Calculated properties

formula	system	functional	remark	C_Q(⁶⁷Zn) [MHz]	electric-field-gradient (EFG) asymmetry η
low-density amorphous InGaZnO4 (5.53 g/cm³)	Zn atom (bonded to 4 O; 3.38 Å from the defect) at an O vacancy holding one H (charge -1; as H on metal; the missing O was bonded to 1 In and 2 Ga; nearest metals Ga at 1.6 Å, In at 2.3 Å, Ga at 2.6 Å, Zn at 3.5 Å and Ga at 3.5 Å)	DFT (r2SCAN)	such values missed their lab check; a learned potential made the glass; metals trap two of the electrons, and in HSE06 such forms are almost never as stable as charge +1; includes a lasting rearrangement of the glass	-15.9	0.50